Calculated properties

- FeB-type HfSi: LDA ΔHf -0.9 eV atom⁻¹; vs measured: formation enthalpy = -142.26 kJ/mol
- SSeZr in P3m1: PBE+D3(BJ) ρ 4.805 g cm⁻³, mean nearest-neighbour (NN) spacing 2.618 Å, cell length a 3.683 Å, unit-cell parameter c 11.90 Å, Zr-site bond length averaged over the 6 nearest neighbours 2.618 Å
- Ge₄Ni₃Pt in Pm, biaxially strained by +2.25% in the (100) plane, cell otherwise fixed: MACE-MPA-0 (machine-learned potential) energy relative to the unstrained structure 10.24 meV/atom, avg. in-plane stress (+ = tension) 4.705 GPa
- F₃La₄N₃ in P2/m, biaxially strained by -4.5% in the (001) plane: PBE cell length a 6.201 Å, b 3.749 Å, unit-cell parameter c 7.557 Å, ρ 6.199 g cm⁻³, mean nearest-neighbour (NN) spacing 2.425 Å, shortest La–neighbor distance in the first coordination shell 2.277 Å
- Cs₂F₇KMn in P4/mbm: PBE+U volume 20 A^3/atom
- AlAsBN in R3m: LDA ΔHf -0.8 eV atom⁻¹
- AlGa₂N₃ in P3m1, ordered P3m1 structure with 17% unlike-atom pairs: PW91 (remark: doubtful: it includes the strain energy of another functional's geometry) energy difference ΔE with respect to the P3m1 arrangement having 33% dissimilar-atom pairs -0.036 meV/atom
- GeHfO4 in Cmmm: HSE06@PBE computed band gap Eg 3.2 eV
- LiCo2C2O7 in Cc: PBE+U magnetization M 0.1 Bohr magnetons per atom
- Ca2FeNbO6 in P4/mmm: MACE-MPA-0 (machine-learned potential) volume 13 A^3/atom
- InN₃ScY in Pm: PBE volume 13 A^3/atom
- Al₆Co₂Pt in Immm: r2SCAN (remark: doubtful: it includes the strain energy of another functional's geometry) ΔHf -0.5 eV atom⁻¹
- TaNbV2O10 in Pm, at 5 GPa: PBE (remark: doubtful) conduction-band effective mass 1.74 m0
- Fe₂MnSi in Fm3̄m: PET-OMat-S (machine-learned potential) (remark: not the ground state) modulus of rigidity (Hill average) 127.2 GPa, VRH Young's modulus 330.0 GPa, elastic modulus C11 384.3 GPa, elastic modulus C12 215.3 GPa, elastic modulus C44 167.3 GPa, Poisson's ratio from the Hill-averaged bulk and shear moduli 0.298
- MoS₄W in P6̄m2, biaxially strained by +1% in the (0001) plane: LDA volume 17 A^3/atom
- CoW₅ in Cmmm: PBEsol maximum first-shell bond length around tungsten 3.165 Å